DFT results

Li7NpS6 (space group R3) by r2SCAN meta-GGA → density of states effective mass for electrons 7.5 m_0, effective density of states for electrons at T = 300 K 5.1e+20 cm⁻³, E(next same-spin CB) − E(lowest CB) 0.01 eV, absolute energy difference between the majority- and minority-spin conduction band edges 0.92 eV, effective mass (holes) 5.7 m_0, valence band DOS mass 8.0 m_0
O6OsRb2Tl3 (space group C2/m) by HSE06 hybrid DFT → largest sphere-integrated Os moment magnitude 0.42 μ_B
Na2Se6UZr2 (space group C2/m) by r2SCAN+rVV10 → maximum spin moment within an atomic sphere 2.40 μ_B
Ga4InIrLa (space group P4/mmm) by r2SCAN meta-GGA → shortest Ga–Ga bond length 2.59 Å, nearest-neighbour bond length d(Ir–Ga) 2.60 Å, nearest-neighbour bond length d(In–Ga) 3.16 Å, nearest-neighbour bond length d(La–Ga) 3.16 Å